hexagonal ruthenium (space group #194), (0001) cleavage through a layer of substitutional Cd on Ru sites, cadmium sheet concentration 3.95/nm², equivalent to 1 in every 4 primitive planar cells, neutral supercell, split at an interlayer distance of 2.13 Å | PBEsol on rescaled r2SCAN geometries (remark: not checked against measurements; may be of another magnetic state) | rigid ΔW_sep per Cd atom (doped minus pure crystal) -1.81 eV | ideal cleavage strength (rigid separation, estimated at the opening where the r2SCAN stress peaks) 35.0 GPa | peak traction change Δσ_max/σ_max,0 relative to the pure crystal (estimated at the r²SCAN peak opening) -16.8 %
wurtzite ZnO (space group P63mc), Ag on Zn's site next to a vacancy of Zn, charge -2, spin 1/2, about Cs symmetry, nucleus: O with 3 Zn at 1.92 to 1.97 Å and 1 Ag at 2.07 Å, 2.07 Å from the atom with the most spin | DFT-HSE06 | isotropic hyperfine parameter a for ¹⁷O -13.4 MHz | anisotropic ¹⁷O hyperfine coupling constant b (A∥ = a + 2b) -12.6 MHz | ¹⁷O NQCC -0.91 MHz | EFG asymmetry parameter η 0.02 | spin-up minus spin-down electron count in the atom's Voronoi cell 0.072 electrons | s contribution to the site's PAW-sphere spin magnetisation 0.002 electrons
gaseous ZrO(OH)2, name: dihydroxooxozirconium | binary-encounter-Bethe (BEB) theory on Hartree-Fock orbitals with an ωB97M-V threshold (remark: not checked against measurements) | ⟨σ_ion v⟩ for Maxwellian electrons at kT_e = 2 eV 1.3e-16 m³/s | ⟨σ_ion v⟩ for Maxwellian electrons at kT_e = 3 eV 1.3e-15 m³/s | ⟨σ_ion v⟩ for Maxwellian electrons at kT_e = 5 eV 9.7e-15 m³/s
cubic boron phosphide (space group #216), Y replacing B at the coherent twin interface with (111) twin plane, rotation twin boundary, defect charge 0, with respect to the same defect in the bulk | PBEsol on rescaled r2SCAN geometries (VASP) (remark: not checked against measurements; a lower structure may be missing) | site energy at 1.0 Å from the fault center toward the anion face (hexagonal stacking) 0.110 eV | site energy ΔE in a cubic stacking environment, 1.6 Å from the centre of the planar defect towards the cation-terminated face -0.299 eV
4H-silicon carbide, O_{i}–Be_{Si}, 4H polytype, charge -1, spin 1/2, on the quasi-cubic site of Si, about Cs symmetry, nucleus: C with 3 Si at 1.85 to 1.87 Å and 1 Be at 1.92 Å, 3.06 Å from the atom with the most spin | PBEsol on HSE06 geometries | isotropic HFCC for ¹³C 31.0 MHz | ¹³C anisotropic hyperfine parameter b (A∥ = a + 2b) 3.42 MHz | spin-up minus spin-down electron count in the atom's Voronoi cell 0.038 electrons
amorphous Si2N2O, reaction Si-N + CH3OH → Si-OCH3 + H-N of one molecule with one Si-N bond, at the bond with the lowest transition state found | r2SCAN+rVV10 (remark: barely checked against measurements; a learned potential made the glass; probably about 0.2 eV too low, to judge by coupled cluster on molecules; the attacked bond doesn't fully break; includes the molecule's move from another atom, where it may react more easily) | transition-state energy above the molecule's lowest state beside the bond 1.05 eV
bixbyite yttrium oxide, Ge_{Y} defect, 6-fold O-coordinated Y site, mean distance 2.28 Å, total magnetic moment 1 μB for q = 0 and 0 μB for q = -1 | DFT-HSE06 (remark: one charge is never the lowest (negative U); one vibration describes it poorly; the host also self-traps holes; such values missed their lab check) | spectral width of the emission at T = 0 K (h⁺ capture, initial q = -1) 0.38 eV
reaction CNH2* → CNH* + H* on Al-terminated D023-ZrAl3(110) | r2SCAN+rVV10//rev-vdW-DF2 (remark: not checked against measurements) | energy of reaction with all species adsorbed separately 0.07 eV
GaN(10-10) with all Ga on-top sites singly occupied by NH2 and all N on-top sites by H, band of the bend of NH bonded to three Ga (2 modes per cell) at the reacting site after the step N-H* + HfCl4 → N-HfCl3* + HCl, cell covering 1.0 square nanometres | DFT-PBEsol (remark: not checked against measurements; the product may have lower forms) | IR intensity per cell with the field normal to the surface 8.5 km/mol
alpha-quartz silica, Na_{i}–Mg_{Si}, global-minimum configuration found for each charge state | DFT-HSE06 (remark: the supercell may bias an open shell's anisotropy; depends on the cell's size; it may have changed its form; not checked against measurements) | Fermi level above EV at which the stable charge state changes between 0 and -1, with -2% biaxial strain in the (001) plane 2.172 eV
amorphous Ga-Zn-O with Ga:Zn = 1:1, Zn atom (bonded to 5 O; 3.50 Å from the defect) at an O vacancy (charge +2; the missing O was bonded to 1 Ga and 3 Zn; nearest metals Ga at 2.1 Å, Zn at 2.7 Å, Zn at 2.8 Å, Zn at 2.9 Å and Ga at 3.2 Å) | DFT-r2SCAN (remark: such values missed their lab check; a learned potential made the glass; includes a lasting rearrangement of the glass) | QCC C_Q for Zn-67 34.4 MHz | EFG asymmetry parameter η 0.85
(0001) surface of β-Si3N4 bearing 6.0 NH2 and 6.0 NH per square nanometer, band of the Hf-N stretch of NH2 bonded to Hf (one mode per cell) at the reacting site before the step N-HfCl2(NH2)* + NH3 → N-HfCl(NH2)2* + HCl (earlier: HfCl4 binds at N-H and loses Cl as HCl, then NH3 replaces the grafted group's Cl with NH2, releasing HCl), cell covering 1.5 square nanometres | DFT-PBEsol (remark: not checked against measurements; less sure, as it couples to atoms that were held) | IR intensity per cell with the field normal to the surface 2.1 km/mol
beta-gallium oxide (space group #12), Si_{Ga}–Be_{Ga}, charge +1, spin 1/2, on the Ga site with 4 O at a mean 1.84 Å and the Ga site with 4 O at a mean 1.84 Å, about Cs symmetry, nucleus: Ga with 6 O at 1.90 to 2.06 Å, 2.06 Å from the atom with the most spin, mean of 2 alike | DFT-HSE06 (remark: the isotropic part lacks core polarization) | ⁶⁹Ga principal hyperfine coupling constant (smallest in magnitude) -55.8 MHz | ⁶⁹Ga principal hyperfine coupling constant (second largest in magnitude) -55.8 MHz | largest-magnitude principal value of the ⁶⁹Ga hyperfine tensor -58.5 MHz
monolayer Pb2STe in the SnS structure, Pb and S on top, Pb and Te at the bottom, energy-minimized from a polar starting model | DFT (LDA) (remark: not checked against measurements) | length of the armchair lattice vector 4.457 Å | lattice parameter (zigzag) 4.331 Å | vertical distance between the topmost and bottommost atoms 2.96 Å | off-centre shift of the cations in the armchair direction 0.223 Å | in-plane 2D polarization 161 pC/m | electrostatic potential difference (top vacuum minus bottom vacuum) 0.166 V
tetragonal BaTiO3 (space group P4mm), C on O's site, on the 2c site with 2 Ti neighbours at a mean 1.99 Å, in the growth that favours it most, with chemical potentials relative to the elements of 0 eV for C and -4.55 eV for O | r2SCAN with HSE06 band edges (remark: the perfect host is probably unstable at 0 K; not checked against measurements) | formation energy (charge +5, Fermi level at VBM) -8.04 eV | formation energy (charge +2, Fermi level at VBM) -1.53 eV | formation energy (charge +1, Fermi level at VBM) 0.81 eV
Ti occupying the Al sublattice at the Σ9 (221)[1-10] symmetric tilt boundary of CsCl-structured NiAl, 4.06 solute atoms/nm² | LAK + Landauer transport (remark: the same calculation in r2SCAN missed its lab check on pure metals' clean boundaries; a lower structure may exist; may not be converged) | solute-induced increase in specific grain boundary resistance 0.25 fΩ m² | RA 1.43 fΩ m² | mean electron reflectivity 60.1 % | area-normalized Landauer conductance 0.4214 ×10¹⁵ S/m²
cubic scandium trialuminide (space group #221), AuCu₃-type structure, shear strain on (111) in [-1-12], with all other stresses allowed to relax | DFT-r2SCAN (remark: past the first instability in r2SCAN) | change in volume when sheared to 21% strain 3.6 % | change in volume when sheared to 24.5% strain 4.7 % | change in volume when sheared to 28% strain 5.8 % | change in volume when sheared to 31.5% strain 6.9 % | change in volume when sheared to 35% strain 8.2 %
surface formed by adsorbing 1.9 HF per nm² on fluorinated rutile GeO2(110) with terminal and bridging F coverages of 5.6 and 5.6 nm⁻², respectively, simulation cell with a 1.07 nm² cross-section parallel to the surface | HSE06//r2SCAN+rVV10 (remark: sensitive to the slab's thickness) | ΔE_vac vs. the unmodified surface (referenced to the potential deep in the slab) 0.28 eV
the gas-phase protolysis IrCl3 + N2H4 → Ir(NH2NH)Cl2 + HCl | PW6B95-D3(BJ)//ωB97X-D3(BJ) (remark: the same calculation in ωB97M-V missed its lab check on activation energies; strong spin-orbit coupling is left out) | ΔHTS (T = 298 K, triplet, step 2/2, rel. to separated reactants) -63.9 kJ/mol
elementary step MoOCl3* → MoOCl2* + Cl* on O-covered Mo(110) with 10.7 preadsorbed O atoms per nm², 1.12 nm² of surface per periodic cell | harmonic transition-state theory on optB88-vdW//rev-vdW-DF2 (remark: the same calculation in rev-vdW-DF2 missed its lab check on clean surfaces' barriers; the layer has a lower arrangement that the search missed; the layer rearranges into a higher form than its reference, and a lower one may exist; may be too fast, as any rise to the separated fragments isn't counted) | log10 of the reactive sticking probability at 300 °C, assuming no blocking by the layer 0.0
gas-phase dissociative electron attachment e⁻ + Sc(OH)(OEt)2 → Sc(OH)(OEt)⁻ + OEt | CCSD(T)//ωB97X-D3(BJ) (remark: not checked against measurements; a structure keeps a stray imaginary mode) | Eth (thermochemical, 0 K) 4.24 eV
interstitial O near the interface of SiO2 on Si0.75Ge0.25(001) strained to Si, 1.7 Å into the Si0.75Ge0.25 from interface 1, bonded to 3 Si at charge +2, bonded to 2 Si at charge 0 | HISS (remark: one site in one model; its rebonding leaves an atom further out short of a bond; the same calculation in HSE06 missed its lab check) | U_eff (q = +1) -1.58 eV
non-crystalline InGaZnO4, one Ar atom, guest in the most stable position of one cell, its centre 1.12 Å from the nearest atom of the empty glass, nearest guest–host pair Ar–O at 2.69 Å | r2SCAN on r2SCAN+rVV10 geometries (remark: not checked against measurements; a learned potential made the glass; bonds of the glass change) | solution energy E_sol (gas-phase reference, negative = bound) 1.65 eV
decomposition of Si3H8* to SiH3SiH2* + SiH3* on amidinate-covered Ni/Si-terminated NiSi(111) at 1.3 iPr-amd/nm², 1.54 nm² cell, iPr-amd: N,N'-diisopropylacetamidinate | harmonic transition-state theory on optB88-vdW//rev-vdW-DF2 (remark: the same calculation in rev-vdW-DF2 missed its lab check on clean surfaces' barriers; the layer rearranges into a higher form than its reference, and a lower one may exist) | log10 of the reverse rate constant in s⁻¹ at 300 °C, per site at unit coverages -6.6 | log10 of the reactive sticking probability at 300 °C, assuming no blocking by the layer -5.9